Calculated properties

Ti2Nb2C3 (space group R-3m) / DFT (PBEsol) / V/N: 11.6 Å^3/atom
Cu2InBS4 (space group I-4, No. 82) / derived from AMSET without the carriers' screening of phonons (r2SCAN's bands fitted to HSE06's, with spin-orbit coupling), and from the phonons' Boltzmann equation (r2SCAN) / peak n-type ZT at 600 K with the lattice thermal conductivity scaled from 300 K: 0.15
FeVSbO6 (space group P42nm, No. 102) / r2SCANh / net magnetization: 0.00 μB per atom
CaIn2O4 (space group Pnma) / r2SCANh / electronic contribution to the dielectric constant: 3.96 / min. optical phonon freq. (Γ point): 65 cm-1 / maximum phonon frequency ω_max at Γ (with NAC): 674 cm-1
Sc2Cu5Ga3 (space group Cmc21), (111) surface / r2SCAN meta-GGA / γ_surf: 1.56 J m⁻²
Fe3Al8 (space group C2/c, No. 15) / r2SCAN, for the best-conducting or the mean polarisation (remark: above a zero of ε1 at 0.60 eV that is too damped to count) / energy ħω_pl of the lowest plasma resonance (highest-conductivity or mean polarisation): 18.51 eV
La2CoGaO6 (space group R-3, No. 148) / r2SCAN meta-GGA / theoretical density: 7.34 g/cm³ / energy above the convex hull of competing phases: 2 meV atom⁻¹ / cohesive energy: 5.99 eV atom⁻¹
Mg3NiO4 (space group R-3m, No. 166) / HSE06 hybrid DFT / calculated minimum vertical gap between the valence and conduction bands: 5.44 eV